First-principles data

formula & symmetry & system & method & remark & E_surf [J/m²] \\
\hline
thallium gallium diselenide & #140 & (100) slab, thickness t = 3.9 Å & PBE & doubtful: it includes the strain energy of another functional's geometry & 0.13 \\
orthorhombic platinum silicide & #62 & (100) slab, thickness t = 11.2 Å & PBEsol & - & 1.75 \\
CdZnTe2 & #160 & (11-20) slab, thickness t = 6.6 Å & PBE & doubtful: it includes the strain energy of another functional's geometry & 0.27 \\
WC-type molybdenum phosphide & - & (11-20) slab, thickness t = 4.8 Å & PBEsol & - & 2.57 \\